Calculated properties

## elementary step Ti(NH)I* → TiI* + NH* on TiN(100) with mixed N/Ti termination
optB88-vdW//rev-vdW-DF2 results
remark: this method puts whole depositions too far uphill
reaction energy (each species adsorbed separately): 2.35 eV

## amorphous SiO2 surface bearing 4.1 OH groups per nm², reaction C5H13O3Si* + H* → C5H14O3Si at a full inhibitor layer of trimethoxy(propyl)silane (bound by Si(nPr)(OMe)3 + H* → SiC5H13O2* + CH4O; 2.8 per nm²), 1.45 nm² cell
ωB97M-V//r2SCAN+rVV10 results
remark: r2SCAN+rVV10 missed its lab check on layers' densities and losses; one patch of a glass that a learned potential made; the slab has a lower form
reaction energy (to the adsorbed products): 2.76 eV
reaction energy (to the separated products): 3.84 eV
desorption energy of the gaseous product: 1.07 eV

## the reaction CHCCHC(C)CHC* → CCHC(C)CHC* + CH* on Ru(10-11)
RPBE//rev-vdW-DF2 results
remark: not checked against measurements
reaction energy (each species adsorbed separately): -1.02 eV

## the reaction cyclo[CH2CH2CH2CH2CHCH]* → cyclo[CH2CH2CH2CHCHCH]* + H* on Mo(110)
rev-vdW-DF2 results
remark: not checked against measurements
reaction energy (each species adsorbed separately): -0.54 eV

## β-Si3N4(0001) with 6.0 OH and 6.0 NH per nm², reaction O-H* + Hf(NMe2)4 → O-Hf(NMe2)3* + HNMe2 (Hf(NMe2)4 = tetrakis(dimethylamido)hafnium) at a full inhibitor layer of (dimethylamino)trimethylsilane (bound by SiMe3(NMe2) + H* → SiC3H9* + C2H7N; 2.0 per nm²), less one molecule per cell,, 1.50 nm² cell
rev-vdW-DF2//r2SCAN+rVV10 results
remark: not checked against measurements; the slab has a lower form
reaction energy (from the separated reactants to the adsorbed products): -2.14 eV
reaction energy (from the separated reactants to the separated products): -1.77 eV

## otherwise H-covered Si(001)-2×1 with rebonded SB steps, reaction SnH4(g) → SnH3* + H* (dissociative adsorption) at two neighbouring rebonded atoms at a step's foot (bare Si and bare Si), 4.73 nm² cell
HSE06-D3(BJ)//r2SCAN+rVV10 results
remark: not checked against measurements
reaction energy (from the separated reactants to the product): -2.95 eV

## reaction C2H4* → 2 CH2* on Si-terminated tetragonal WSi2(112)
optB88-vdW//rev-vdW-DF2 results
remark: not checked against measurements; the surface itself rearranges
reaction energy (each species adsorbed separately): 0.13 eV

## amorphous Al2O3 surface bearing 7.2 OH groups per nm², reaction O-[C4H12NSi]* + Mo(NMe2)4 → O-Mo(NMe2)3* + [C4H12NSi]NMe2 (Mo(NMe2)4 = tetrakis(dimethylamido)molybdenum) at a full inhibitor layer of bis(dimethylamino)dimethylsilane (bound by SiMe2(NMe2)2 + H* → SiC4H12N* + C2H7N; 1.8 per nm²), 1.11 nm² cell
rev-vdW-DF2//r2SCAN+rVV10 results
remark: not checked against measurements; its electronic state is in doubt; one patch of a glass that a learned potential made; the slab has a lower form
reaction energy (from the separated reactants to the adsorbed products): 1.55 eV

## (0001) surface of wurtzite CoO bearing 5.7 bridging OH groups per square nanometre, representing cobalt native oxide, reaction O-H* + Hf(NEtMe)4 → O-Hf(NEtMe)3* + HNEtMe (Hf(NEtMe)4 = tetrakis(ethylmethylamido)hafnium), 1.40 nm² cell
r2SCAN+rVV10 results
remark: not checked against measurements
reaction energy (from the separated reactants to the adsorbed products): -3.25 eV
reaction energy (from the separated reactants to the separated products): -2.50 eV
desorption energy of the gaseous product: 0.75 eV

## SiH3N(CH3)2(ads) → SiH2N(CH3)2(ads) + H(ads) on HfSi(210) (Si termination, b < c < a setting)
r2SCAN+rVV10//rev-vdW-DF2 results
remark: not checked against measurements
reaction energy (each species adsorbed separately): -0.25 eV

## the reaction RhO(MeCp)* → RhO* + (MeCp)* on Rh(211)
rev-vdW-DF2 results
remark: this method puts whole depositions too far uphill
reaction energy (each species adsorbed separately): -0.54 eV

## reaction tmeda* → CH3N(CH2)CH2CH2N(CH3)CH3* + H* on Al/Ni-terminated NiAl(110), tmeda: tetramethylethylenediamine
r2SCAN+rVV10//rev-vdW-DF2 results
remark: not checked against measurements
reaction energy (each species adsorbed separately): 0.26 eV